First-principles data

When Hf2 Se3 (No. 9) is calculated with r2SCAN+rVV10, the crystal density is 8.88 g/cm^3, the decomposition energy ΔEd (compound minus competing phases) is 15 meV per atom, the cohesive energy Ec is 5.76 eV per atom and the density of states at the Fermi level is 0.42 per eV per atom.